DFT results

[PET-OMat-S (machine-learned potential)] LiCNi₃ [Pm-3m]: bulk modulus B_0 = 170 GPa
[PET-OMat-S (machine-learned potential)] Fe2RhCo [Cmcm], +3% biaxial strain in the (001) plane: volume per atom = 13.0 Å3/atom